crystal	symmetry	system	lab value	method	remark	compression modulus [GPa]
Fe2PtCo2NiGa2	P-4m2	-	-	PBEsol	-	209
LaZr2Sn	Cmcm	-	-	PBEsol	-	66
PtNiAl2	Fm-3m	-	-	PBEsol	-	188
Ca2NiO3F	P4/nmm	-	-	HSE06	-	131
Y2TeS	P63/mmc	-	-	HSE03	-	80
SrRhO6Br	P312	-	-	r2SCAN	-	106
Ga4SbP3	P63mc	-	-	PET-OMat-S (machine-learned potential)	-	64
Cr6SnSi	P-3	-	-	PET-OMat-S (machine-learned potential)	-	199
Zr6NiGe2	P-62m	-	-	SevenNet-l3i5 (machine-learned potential)	-	123
1T-WS2	P-3m1	-	WS2 (P63/mmc): bulk modulus = 61 GPa	r2SCAN+rVV10	-	52
Ta3W3Cr2	Immm	-	-	MACE-MPA-0 (machine-learned potential)	-	291
Fe3Cu	Cmcm	-	-	PET-OMat-S (machine-learned potential)	-	159
C12H8N2Te4	P-1	-	-	r2SCAN+D3(BJ)	-	19
TaCo4Al5	P4/mmm	-	-	r2SCAN	-	190
RbFeF6	R-3	on the lattice of KFeF6	-	PET-OMat-S (machine-learned potential)	-	25
Mo2CAs	Pmm2	-	-	MACE-MPA-0 (machine-learned potential)	doubtful: it relaxed to a cell whose proportions differ from the given one's by over 8%	218
NaLiSe	Cmme	-	-	MACE-MPA-0 (machine-learned potential)	-	25
Sr2MgCd3	Cm	constrained to the Sr2MgAl3 lattice	-	PBEsol	-	50
Rb2KAu3Bi2	R-3m	-	-	PBEsol	-	19
Ti2RhNiAg2Al2	F222	-	-	PET-OMat-S (machine-learned potential)	-	114
CsSnSbBr6	P312	-	-	PET-OMat-S (machine-learned potential)	-	9
W3Pt	Pm-3n	-	-	r2SCAN	-	319
CsRbLa2O4	P-6m2	-	-	PBEsol	-	71
Cu2TiN2	P-3m1	-	-	PBEsol	-	199